Computed values

1. OV⁰ (3C-SiC host, strain in %: +2, +2, −1.5): r²SCAN with broken-symmetry determinants zero-spin state above the triplet 0.17 eV
2. NV⁻ in 3C-SiC at (+1, +1, 0)% strain, 1% ¹³C and 3.5% ²⁹Si: r²SCAN with broken-symmetry determinants zero-spin state above the triplet 0.19 eV
3. NV⁻ center in diamond with three Si atoms at side sites under (+0.8, +0.8, 0)% strain and with isotopic abundances of 0.7% ¹³C and 10% ²⁹Si: r²SCAN broken-symmetry total energies zero-spin state above the triplet 0.26 eV